Calculated properties

When Ru(CH2)Cp(CO)2 adsorbed on Ru(0001) is calculated with rev-vdW-DF2 (remark: some starts fell apart, so it may be short-lived), the net Bader charge of the adsorbate is -1.16 e, the work function shift on adsorption at 1 adsorbate per 1.59 nm² is -1.00 eV and the largest harmonic frequency of the adsorbed species is 3165 cm^-1.